When hexagonal NaPtB (P6̄m2, no. 187) is calculated with DFT (PBEsol), the net magnetic moment μ is 0.00 μB per atom.